formula  functional  remark  site-to-site jump frequency per path along the easiest direction at 25 °C [s⁻¹]  site-to-site jump frequency per path along the easiest direction at 100 °C [s⁻¹]
single Si atom adsorbed on monolayer MoTe2  transition-state theory on r2SCAN+rVV10  this method missed its lab check on barriers; functionals disagree on its spin  6.3e+09  1.6e+10